With PBE, we obtain for a Mg dopant on a Na site (site 1 of 3) in Na4Cl3Br (Immm, no. 71) (biaxial ε_∥ = -0.75% on (100), 6.25% Mg) a theoretical widest gap near the Fermi level of 4.409 eV and a theoretical gap between filled and empty levels of 0.000 eV.
Calculations on an O dopant on a N site (site 2 of 3) in B2NP (Cm, no. 8) (site fraction 1/6) with MACE-MPA-0 (machine-learned potential) yield a substitution energy of -1.14 eV.
Calculations on C substituting for N (site 1 of 2) in BN (P-6m2) (4.17% C) with mBJ yield a net spin moment of the cell of 1 μB and a largest spin moment on one atom of 0.343 μB.
With PBE, we obtain for Si2CGe (Pmn21, no. 31) a volume of 15.0 Å³ per atom.
Calculations on a (100)-oriented surface of indium gallium arsenide (In2GaAs3) (I-4m2, no. 119) (thickness t = 4.2 Å) with HSE06 yield a theoretical band gap of 1.88 eV.
Calculations on a (11-20)-oriented surface of AlBN2 (P3m1, no. 156) (thickness t = 4.3 Å) with PBEsol yield a surface energy of 1.57 J/m².
With r2SCAN, we obtain for a (101)-oriented surface of calcium cobalt arsenide (CaCo2As2) (I4/mmm, no. 139) (thickness t = 3.7 Å) (remark: doubtful) a work function of 4.69 eV.
With PBEsol, we obtain for a (001)-oriented slab of Rh-Al compound Rh2Al9 (roughly 9 Å in thickness, outermost Al sites occupied by Ru) a work function of 4.44 eV.